DFT results

Calculations on rhombohedral Si2C3 [R3m] (at 6 GPa) with PBEsol yield a V/N of 9 Å3/atom. Calculations on monoclinic YGaAl2N4 [P2/m] with SevenNet-l3i5 (machine-learned potential) yield a V/N of 10 Å3/atom. With LDA, we obtain for MoAs [P63/mmc] a V/N of 16 Å3/atom. Calculations on Ir5NiGe3Si3 [Imm2] with PBEsol yield a V/N of 14 Å3/atom.